First-principles data

ordered Cs1.5Rb0.5NaAs in P3m1, (11-20) face, 5.4 Å thin film by MS-B86bl => E_vac − E_VBM 1.7 eV
Al5Co3Ru2 in P4/mmm, (101) face, 11.3 Å thin film by LDA (remark: doubtful: it includes the strain energy of another functional's geometry) => surface energy per unit area 3.1 J m⁻²
Ba4CuAu3As4 in Imm2 by r²SCAN => formation enthalpy -1.0 eV atom⁻¹
SnNi2Hf2 in P42/mnm, (100) face, 10.5 Å thin film by r²SCAN => electronic DOS in a window of about ±0.4 eV centered on the Fermi energy 0.618 states/eV per atom